DFT results

Crystal; Symmetry; Functional; Result
AuHfSc2; #123; PBEsol; "DOS within ~0.2 eV of E_F 1.111 states/eV per atom; average v_F 2.803 10⁵ m/s; polycrystalline shear modulus in the Voigt-Reuss-Hill approximation 35.23 GPa; VRH-averaged elastic modulus E 93.64 GPa; c11 157.6 GPa; c12 47.95 GPa"
InGa3P4; Amm2; r²SCAN; mean atomic volume 22 A^3/atom